Calculated properties

C at the fcc Au Σ5 (310)[001] symmetric tilt GB (most stable interstitial site, one solute atom per 0.54 nm²) was studied in r2SCAN (remark: this method missed its lab check), where its energy change on moving the solute from an interstitial site in bulk Au to the segregation site equals -0.88 eV.